r2SCAN+U+rVV10 gives MnV3Cl8 in P-3m1 a density of 3.11 g/cm^3 and a ΔE vs. competing phases of 0 meV atom⁻¹.

DFT-HSE06 predicts that VCaKO4 in P2_1/c, monoclinic has a calculated band gap of 5.72 eV.

r2SCAN+U gives TlPbCuSiO4 in P-1 a shear modulus of elasticity of 15 GPa and an elastic modulus (E) of 38 GPa.

r2SCAN, for the best-conducting or the mean polarisation predicts that NbMo2Ga in P42/mmc (remark: above a zero of ε1 at 0.65 eV that is too damped to count) has a lowest plasmon energy for the most conductive or the average polarisation of 20.93 eV.